DFT results

Formula	Case	Theory	Result
4H-CSi	Si-site Mo, 4H polytype, charge -1, spin 3/2, on the quasi-cubic site of Si, about Cs symmetry, nucleus: Mo with 4 C at 2.05 to 2.09 Å, part of the defect and with the most spin	HSE06	Voronoi spin population of the atom 1.949 electrons; s-orbital spin population in the atom's PAW sphere 0.010 electrons; Np↑ − Np↓ in the atom's PAW sphere 0.010 electrons; d-orbital spin population in the atom's PAW sphere 1.595 electrons
m-HfO2	Sc-Cu pair (Sc_Hf–Cu_i), charge +1, spin 1/2, about C1 symmetry, nucleus: Sc with 7 O at 2.05 to 2.33 Å and 1 Cu at 2.51 Å, part of the defect, 2.51 Å from the atom with the most spin	HSE06	Voronoi spin population of the atom -0.005 electrons; Np↑ − Np↓ in the atom's PAW sphere -0.001 electrons; d-orbital spin population in the atom's PAW sphere -0.004 electrons